{"compound": "Zr2AuZn3", "space_group": "R-3m", "method": "r²SCAN", "density [g/cm³]": 9.298, "mean distance to the nearest neighbour [Å]": 2.772, "lattice constant a [Å]": 5.232, "lattice constant c [Å]": 13.01, "mean distance from the Zn site to its 6 nearest neighbours [Å]": 2.625}
{"compound": "CuZn₇O₈", "space_group": "P4/mmm", "method": "r²SCAN", "volume [Å³ per atom]": 9.7}
{"compound": "NaCl-type neptunium monoarsenide", "method": "LDA", "net moment [μB per atom]": 1.85}
{"compound": "CoMn", "space_group": "R3̄m", "method": "r²SCAN+SOC", "remark": "not the ground state; doubtful", "calculated band gap [eV]": 0.00}
{"compound": "Co₆Rh", "space_group": "C2/m", "system": "+1.5% biaxial strain parallel to (001), zero out-of-plane strain", "method": "r²SCAN", "net moment [μB per atom]": 1.76}
{"compound": "YSc₃N₂", "space_group": "P6₃/mmc", "system": "under biaxial strain of -2.4% in the (0001) plane", "method": "GGA-PBEsol", "volume [Å³ per atom]": 15.7}
{"compound": "FrLiHgTe2", "space_group": "I-4m2", "method": "PET-MAD-S 1.6 (machine-learned potential)", "elastic constant C44 [GPa]": 12.36, "Poisson's ratio (Hill average)": 0.258, "longitudinal speed of sound in a polycrystal [km/s]": 2.424, "transverse speed of sound in a polycrystal [km/s]": 1.385, "elastic Debye temperature [K]": 139.7}
{"compound": "Ta₃ZrMg₅", "space_group": "C2/m", "system": "43% unlike-species pairs, C2/m ordering", "method": "GGA-PBEsol", "energy of formation [eV per atom]": 0.15}